Simulation summary

Al2O3 film on the As-terminated In0.5Ga0.5As(001) substrate, Ga atom (bonded to 3 As at 2.45 to 2.57 Å and 1 S at 2.52 Å; bonded to the added S; 2.6 Å into the In0.5Ga0.5As from the interface) at an As dangling bond (backed by one As, one Ga and one In) with S in place of the As (charge 0; 1.3 Å into the In0.5Ga0.5As from the interface) in a stack; HSE06 (remark: one small model of the interface; the alloy is an ordered stand-in); ground-state IAO charge of Ga: 0.16 e